- SiO2 (amorphous, dried, strained exposed Si, 1.4 free OH/nm²), SnCl4 adsorbed, 1.45 nm² cell: r2SCAN+rVV10 (remark: one patch of a glass that a learned potential made; the slab has a lower form) supercell dipole moment change due to adsorption, positive when the positive end points to the vacuum -0.15 e Å, ΔE_ZPE of adsorption 0.03 eV, harmonic-limit adsorption entropy at 250 °C, 1 bar -172 J/(mol K)
- interstitial H in amorphous InGaZnO4 (cooled at 3 K/ps), mean over sites: HSE06 (relaxed in HSE06) (remark: a learned potential made the glass; not checked against measurements; only 11 of 32 sites gave a value; in r2SCAN it would probably ionise first at some sites; a larger cell would probably lower r2SCAN's barrier at most sites) lowest E_b, metal-bound H → OH, single hop, charge -1 1.16 eV
- Si(100) 2×1 with both atoms of every dimer bearing one H, etch step H2O2(g) → H2O (near the surface, with no covalent bond to it) + O (on its neighbour Si), with the surface's Si-Si parted (the first reaction of H2O2 near the C-Si dimer bond of (*Si)2(*SiH)CH; C in place of the reacting Si atom), 1.18 nm² cell: transition-state theory on HSE06-D3(BJ)//r2SCAN+rVV10 (remark: r2SCAN+rVV10 missed its lab check on barriers; another bond may react more easily) log10 of the pseudo-first-order rate constant in s⁻¹ per free site, from the gas at 1 Torr and 25 °C -8.2, log10 of the pseudo-first-order rate constant in s⁻¹ per free site, from the gas at 1 Torr and 250 °C -3.7, log10 of the pseudo-first-order rate constant in s⁻¹ per free site, from the gas at 1 Torr and 600 °C -1.0, log10 of the rate coefficient in s⁻¹ for crossing the activation barrier from the adsorbed state, 25 °C -3.3, log10 of the rate coefficient in s⁻¹ for crossing the activation barrier from the adsorbed state, 250 °C 3.3, log10 of the rate coefficient in s⁻¹ for crossing the activation barrier from the adsorbed state, 600 °C 6.8
- an extra N atom in amorphous Ta4N5, mean over cells, without zero-point energy: PBEsol on rescaled r2SCAN geometries (remark: not checked against measurements; an unconverged hop may be higher; exchange with the host's own atoms wasn't searched, and may be easier; for H in metallic glasses such barriers are mostly above the measured ones; a learned potential made the glass) overall activation barrier per atom for permeation from N2 in the gas phase 1.69 eV
- clean NiAl(110), Co atom (bonded to 3 C and N, and to Al of the surface) of intact adsorbed Co(CO)3(NO), coverage 1.08 per nm²: RPBE ΔSCF on r2SCAN+rVV10 geometries (remark: not checked against measurements; less sure for a transition metal in a compound) work-function-corrected Co 2p3/2 binding-energy shift (φ of the adsorbate-free surface added) relative to Co coordinated by N and 3 C in the free Co(CO)3(NO) molecule -3.28 eV
- CH2C(C)CH2 adsorbed on Mo(111): RPBE//rev-vdW-DF2 (remark: the same calculation in rev-vdW-DF2 missed its lab check) formation energy relative to CH4(g) and H2(g) 4.33 eV
- CHNH2* → CNH2* + H* on Ru(10-15): r2SCAN+rVV10//rev-vdW-DF2 (remark: the same calculation in rev-vdW-DF2 missed its lab check) forward barrier E_a,fwd, referenced to the adsorbed reactant 0.20 eV
- (Y, Mo) co-doped rutile TiO2 with 2 Y and 1 Mo on Ti sites in 8 formula units, lowest arrangement found, stress-free, space group Imm2, the ideal rutile cell's axes a ≤ b, single domain at 0 K and fixed strain: r2SCAN+rVV10 with PBEsol's Born charges and ε∞ (remark: this method missed its lab check; the cell is polar, so this may be a frozen ferroelectric's response; undoped rutile TiO2 comes out much too soft) Tr(ε_static)/3 38.2, static ε_r (E ∥ a) 40.8, b-axis static dielectric constant 40.8, ε_c(0) 33.2